Calculated properties

MnIrRhSn in Pmmm / DFT-r2SCAN (remark: not the ground state) / formation energy -0.41 eV/atom
AgMgP in P4/nmm / PET-MAD-S 1.6 (machine-learned potential) / formation energy -0.35 eV/atom
InGeCrF6 in P3 / r2SCAN+rVV10 (remark: doubtful) / formation energy -2.49 eV/atom
ScCu2Al3 in P6/mmm / MS-B86bl / formation energy -0.36 eV/atom
O5Sc2Sr3Te in P4/mmm / DFT-r2SCAN / formation energy -3.25 eV/atom
Cu4GaLu in Cmmm / DFT (LDA) / formation energy -0.29 eV/atom
Mo4Si3Ge in C2/m / optB86b-vdW (remark: doubtful: it includes the strain energy of another functional's geometry) / formation energy -0.13 eV/atom
Ni3W in Pm-3n / MS2 (remark: doubtful: it includes the strain energy of another functional's geometry) / formation energy -0.02 eV/atom